Simulation summary

B2 MnPd in Pm-3m, +2% biaxial strain in the (110) plane
functional: r2SCAN
remark: not the ground state
lowest zone-center optical phonon frequency (negative if imaginary): 178.8 1/cm

NiCuC4N4 in Cmcm
functional: rev-vdW-DF2+U
maximum local spin moment: 0.684 Bohr magnetons